Simulation summary

hexagonal ZrO was studied in DFT-r2SCAN, where its shear modulus equals 127 GPa and its Young's modulus equals 316 GPa.
Hf2TiN3 (P-3m1) was studied in DFT-r2SCAN, where its mass that the first step takes up as Mg equals 0.9 %.
Within r2SCAN with HSE06 band edges, a Mg/Si(001) stack is found to have an electron barrier of 0.236 eV and a hole barrier of 0.883 eV. In the lab, Mg on Si shows a Schottky barrier for electrons of 0.6 eV (300 K, n-type; average where reported values spread) and a Schottky barrier for holes of 0.56 eV (single crystal, (111) face, p-type, C-V).
Zn2SiO4 (I-42d) was studied in derived from HSE06 and from an estimate of the branch point (r2SCAN), where its shifted height of the branch point above the valence-band top equals 4.042 eV.
Fm-3m Li2S(110) on Fd-3m ZnAl2S4(110), fit 2 was studied in r2SCAN+rVV10, where its work of separation equals 0.631 J/m², its shortest distance across equals 2.21 Å and its interface dipole equals -0.203 eV.
MoN (P63/mmc) was studied in DFT-r2SCAN, where its strain at the best match to GaN(0001) that keeps its symmetry equals 3.1 %, its smallest cell that fits GaN(0001) within 2% equals 61 Å², its strain at the best simple match to GaN(0001) that keeps its symmetry equals 11.8 % and its strain at the best simple match to GaN(0001) equals 11.8 %.
P2/c MgWO4(010) on Fm-3m PbSe(100) was studied in r2SCAN+rVV10 with HSE06 band edges, where its valence offset (film less substrate) equals -3.60 eV and its conduction offset (film less substrate) equals 0.899 eV.
the cubic CsBr(100)/cubic BaSnO3(100) heterojunction, coincidence cell 3 was studied in r2SCAN+rVV10 with HSE06 band edges, where its valence offset (film less substrate) equals 1.18 eV and its conduction offset (film less substrate) equals 4.16 eV.
Within r2SCAN+rVV10, the trigonal Se(10-10)/cubic Ge(110) interface is found to have a work of separation of 0.996 J/m², a shortest distance across of 2.37 Å and an interface dipole of -0.0480 eV.
the cubic Ar(111)/cubic Ge(111) interface, coincidence cell 3 was studied in r2SCAN+rVV10, where its work of separation equals 0.148 J/m², its shortest distance across equals 3.62 Å and its interface dipole equals -0.235 eV.
the orthorhombic ZnSiN2(010)/orthorhombic BiVO4(010) heterojunction was studied in r2SCAN+rVV10 with HSE06 band edges, where its valence offset (film less substrate) equals 0.300 eV and its conduction offset (film less substrate) equals 1.63 eV.
Within r2SCAN+rVV10, Pm-3m LuPd(110) on P41212 SiO2(100) is found to have a shortest distance across of 2.11 Å.
the cubic ScSb(100)/face-centered cubic Rh(100) interface, coincidence cell 2 was studied in r2SCAN+rVV10, where its work of separation equals 3.12 J/m², its shortest distance across equals 2.54 Å and its contact potential equals -0.829 eV.
Within r2SCAN+rVV10 with HSE06 band edges, Fm-3m Li3Sb(111) on P63/mmc MoTe2(0001) is found to have a valence offset (film less substrate) of 1.02 eV and a conduction offset (film less substrate) of 0.836 eV.
the cubic LaSe(100)/orthorhombic PtGe2(110) interface was studied in r2SCAN+rVV10, where its work of separation equals 1.61 J/m², its shortest distance across equals 2.82 Å and its contact potential equals -2.14 eV.
the rhombohedral Ni3S2(01-12)/rhombohedral SrZrN2(10-14) interface, coincidence cell 2 was studied in r2SCAN+rVV10, where its shortest distance across equals 1.89 Å and its interface dipole equals 2.64 eV.
P4/mmm NbRu(101) on P4/nmm PbBrF(001) was studied in r2SCAN+rVV10 with HSE06 band edges (remark: this method failed a lab check: a barrier's change between two metals on one substrate), where its electron barrier equals 0.279 eV and its hole barrier equals 2.98 eV.
1T-PtTe2(0001) on top of hexagonal MoTe2(0001) was studied in r2SCAN+rVV10 with HSE06 band edges (remark: this method failed a lab check: a barrier's change between two metals on one substrate), where its electron barrier equals 0.449 eV and its hole barrier equals 0.759 eV.
Within r2SCAN+rVV10, the cubic TiN(100)/hexagonal Li3As(0001) interface is found to have a shortest distance across of 1.91 Å and an interface dipole of 0.661 eV.
SrGa2As2O7 (Pnma) (carriers: electrons) was studied in DFT-HSE06, where its least vertical distance from the electrons' band to the next, near its edge, in HSE06, up to 5 eV equals 0.00 eV.
the TiSi2(010) (Cmcm)/cubic SrPd2(100) interface was studied in r2SCAN+rVV10, where its work of separation equals 2.78 J/m², its shortest distance across equals 2.32 Å and its contact potential equals 0.371 eV.
ML PtSe2 contacted by CuZn(110) was studied in r2SCAN+rVV10, where its unrelaxed work of separation equals 0.873 J/m², its spacing equals 2.41 Å, its work function of the contact equals 4.80 eV and its change of vacuum level on adding the sheet equals 0.0654 eV.
Within r2SCAN+rVV10, the fcc Cu(110)/rhombohedral B6P(10-11) interface (remark: this method failed a lab check: work of separation) is found to have a work of separation of 2.77 J/m².
The (101) surface plane of CuBe2GaS4 (I-4) was studied in DFT-r2SCAN, where its surface energy equals 0.92 J/m².
Within r2SCAN+rVV10 with HSE06 band edges, the trigonal BeF2(10-11)/cubic GaAs(110) heterojunction is found to have a valence offset (film less substrate) of -7.20 eV and a conduction offset (film less substrate) of 2.56 eV.
Within r2SCAN+rVV10 with HSE06 band edges, the cubic Si(110)/orthorhombic LaFeO3(100) heterojunction is found to have a valence offset (film less substrate) of 2.31 eV and a conduction offset (film less substrate) of -0.233 eV.
ordered MoAs0.5P1.5 (Cm) was studied in DFT-r2SCAN, where its net moment equals 0.00 μB per atom.
Within DFT-r2SCAN, a Tm/In2AsP(001) stack is found to have an interface energy of -2.81 J/m².
I41/amd CaCrO4(100) on R-3m Ca2PI(0001) was studied in r2SCAN+rVV10, where its work of separation equals 0.153 J/m², its shortest distance across equals 3.13 Å and its interface dipole equals 0.233 eV.
the orthorhombic PdS2(001)/chalcopyrite MgGeP2(100) interface was studied in r2SCAN+rVV10, where its work of separation equals 0.537 J/m², its shortest distance across equals 2.11 Å and its interface dipole equals 0.209 eV.
Within r2SCAN+rVV10, P21/m ZrSe3(001) on P21/c TaON(100) is found to have a work of separation of 0.317 J/m², a shortest distance across of 2.99 Å and an interface dipole of -0.334 eV.
P-3m1 NiTe2(0001) on P63/mmc Ru(10-10) was studied in r2SCAN+rVV10, where its work of separation equals 2.63 J/m², its shortest distance across equals 2.51 Å and its contact potential equals -0.188 eV.